{"compound": "Si3N4 (amorphous, 4.3 NH2 + 4.3 NH per nm²)", "system": "C atom (in a molecule with no bond to the surface; bonded to 3 H and C) of intact adsorbed EtOH, coverage 0.86 per nm²", "method": "PBEsol ΔSCF on r2SCAN+rVV10 geometries", "remark": "its lab check passed, but had no case like this; one small patch, and a learned potential made the glass; the surface is metastable, as it has a lower form", "C 1s BE (vs. E_vac of the adsorbate-free surface, one-point calibration to experiment) [eV]": 289.25}
{"compound": "hydroxylated hexagonal La2O3(0001), with 10.0 OH per nm²", "system": "C atom (in C9H24N3Zr; bonded to 3 H and N; one of 3 alike) of the adsorbed product of the step O-H* + Zr(NEtMe)4 → O-Zr(NEtMe)3* + HNEtMe, coverage 0.83 per nm²", "method": "PBEsol ΔSCF on r2SCAN+rVV10 geometries", "remark": "its lab check passed, but had no case like this; one of several forms of this termination; the surface is metastable, as it has a lower form; the product may have lower forms; a little less sure, as it converged slowly", "C 1s BE (vs. E_vac of the adsorbate-free surface, one-point calibration to experiment) [eV]": 289.23}
{"compound": "bare Ir(111)", "system": "C atom (in C7H9; bonded to 3 H and C) of the adsorbed product of the step Ru(EtCp)2 → Ru(EtCp)* + EtCp*, coverage 0.98 per nm²", "method": "RPBE ΔSCF on r2SCAN+rVV10 geometries", "remark": "its lab check passed, but had no case like this; the product may have lower forms", "C 1s core-level binding energy relative to EF (calibrated against one experimental peak) [eV]": 284.43}
{"compound": "AlN(0001) with 0.75 F per top-layer Al atom", "system": "C atom (bonded to 2 C and N) of intact adsorbed aniline, coverage 1.00 per nm²", "method": "PBEsol ΔSCF on r2SCAN+rVV10 geometries", "remark": "its lab check passed, but had no case like this; the slab has an unscreened polarization field; the slab's own field lowers the top's lines by roughly 0.55 eV against the substrate's; a bond of the surface opens", "C 1s BE (vs. E_vac of the adsorbate-free surface, one-point calibration to experiment) [eV]": 292.72}
{"compound": "hydroxylated monoclinic ZrO2 (-111) facet with 4.5 μ-OH groups per nm²", "system": "C atom (bonded to 2 H, O and C; one of 4 alike) of intact adsorbed Si(OEt)4, coverage 0.75 per nm²", "method": "r2SCAN ΔSCF on r2SCAN+rVV10 geometries", "remark": "its lab check passed, but had no case like this; a bond of the surface opens", "C 1s BE (vs. E_vac of the adsorbate-free surface, one-point calibration to experiment) [eV]": 291.42}
{"compound": "clean (110) surface of tungsten", "system": "C atom (bonded to 2 H and 2 C) of intact adsorbed butanal, coverage 0.88 per nm²", "method": "PBEsol ΔSCF on r2SCAN+rVV10 geometries", "remark": "its lab check passed, but had no case like this", "C 1s core-level binding energy relative to EF (calibrated against one experimental peak) [eV]": 285.02}
{"compound": "amorphous HfO2 with 6.7 OH per nm²", "system": "C atom (in a molecule with no bond to the surface; bonded to H, N and C; one of 2 alike) of intact adsorbed pyrrole, coverage 0.84 per nm²", "method": "r2SCAN ΔSCF on r2SCAN+rVV10 geometries", "remark": "its lab check passed, but had no case like this; one small patch, and a learned potential made the glass", "C 1s BE (vs. E_vac of the adsorbate-free surface, one-point calibration to experiment) [eV]": 289.89}
{"compound": "bare GaN(10-10)", "system": "C atom (in C8H13Pt; bonded to 3 H and Pt; one of 2 alike) of reacted Pt(MeCp)Me3 (split into C8H13Pt (on Ga and N) and CH3 (on Ga)), coverage 1.01 per nm²", "method": "r2SCAN ΔSCF on r2SCAN+rVV10 geometries", "remark": "its lab check passed, but had no case like this; other products may be lower", "C 1s BE (vs. E_vac of the adsorbate-free surface, one-point calibration to experiment) [eV]": 288.89}
{"compound": "clean (111) surface of copper", "system": "C atom (bonded to 2 H, N and C; one of 4 alike) of intact adsorbed Zr(NEtMe)4, coverage 0.67 per nm²", "method": "PBEsol ΔSCF on r2SCAN+rVV10 geometries", "remark": "its lab check passed, but had no case like this", "C 1s core-level binding energy relative to EF (calibrated against one experimental peak) [eV]": 285.53}
{"compound": "bare, unpassivated (111) Cu2O", "system": "C atom (bonded to 3 C and Ru; one of 2 alike) of intact adsorbed Ru(EtCp)2, coverage 0.81 per nm²", "method": "PBEsol ΔSCF on r2SCAN+rVV10 geometries", "remark": "its lab check passed, but had no case like this; another termination may be more stable; the surface is metastable, as it has a lower form; less sure, as electrons probably drifted into a level that the hole pulls down", "C 1s BE (vs. E_vac of the adsorbate-free surface, one-point calibration to experiment) [eV]": 290.32}
{"compound": "amorphous SiO2 with 4.1 F atoms/nm²", "system": "C atom (bonded to 2 H, N and C; C-N 1.51 Å, C-C 1.52 Å) of intact adsorbed Hf(NEt2)4, coverage 0.69 per nm²", "method": "r2SCAN ΔSCF on r2SCAN+rVV10 geometries", "remark": "its lab check passed, but had no case like this; one small patch, and a learned potential made the glass; the surface is metastable, as it has a lower form", "C 1s BE (vs. E_vac of the adsorbate-free surface, one-point calibration to experiment) [eV]": 291.74}
{"compound": "bare Pt(111)", "system": "C atom (in C9H15Pt; bonded to 3 H and Pt; 5.8 Å above the adsorbate-free surface's top heavy atom; one of 2 alike) of the adsorbed product of the step Pt(MeCp)Me3 → C9H15Pt* + H* (Pt(MeCp)Me3 dissociates at a C-H bond of the ring's methyl), coverage 0.94 per nm²", "method": "RPBE ΔSCF on r2SCAN+rVV10 geometries", "remark": "its lab check passed, but had no case like this; the program warned about the relaxation's electronic state; the product may have lower forms; a charge-transfer final state, so the main line may lie higher", "C 1s core-level binding energy relative to EF (calibrated against one experimental peak) [eV]": 283.92}
{"compound": "bare Mo(110)", "system": "C atom (in CH3Si; bonded to 3 H and Si) of reacted SiMeCl3 (split into CH3Si (on Mo) and 3 × Cl (on Mo)), coverage 0.89 per nm²", "method": "PBEsol ΔSCF on r2SCAN+rVV10 geometries", "remark": "its lab check passed, but had no case like this; other products may be lower", "C 1s core-level binding energy relative to EF (calibrated against one experimental peak) [eV]": 284.11}
{"compound": "clean (110) surface of tantalum", "system": "C atom (bonded to 2 H, C and S) of intact adsorbed EtSH, coverage 0.81 per nm²", "method": "PBEsol ΔSCF on r2SCAN+rVV10 geometries", "remark": "its lab check passed, but had no case like this; at best metastable, as a reacted form is lower", "C 1s core-level binding energy relative to EF (calibrated against one experimental peak) [eV]": 284.92}
{"compound": "bare θ-TaN(0001), ending in Ta", "system": "C atom (in C4H12NSi; bonded to 3 H and Si, and to Ta of the surface) of reacted SiMe2(NMe2)2 (split into C4H12NSi (on Ta) and C2H6N (on Ta)), coverage 1.12 per nm²", "method": "RPBE ΔSCF on r2SCAN+rVV10 geometries", "remark": "its lab check passed, but had no case like this; the surface is metastable, as it has a lower form; other products may be lower", "C 1s core-level binding energy relative to EF (calibrated against one experimental peak) [eV]": 283.83}
{"compound": "bare anatase TiO2(101)", "system": "C atom (in C6H14N; bonded to H, N and 2 C; C-N 1.47 Å, C-C 1.53 to 1.54 Å) of the adsorbed product of the step SiH3* → SiH2* + H* (earlier: SiH3(NiPr2) dissociates at its bond to NiPr2), coverage 0.86 per nm²", "method": "HSE06 ΔSCF on r2SCAN+rVV10 geometries", "remark": "its lab check passed, but had no case like this; the product may have lower forms", "C 1s BE (vs. E_vac of the adsorbate-free surface, one-point calibration to experiment) [eV]": 290.85}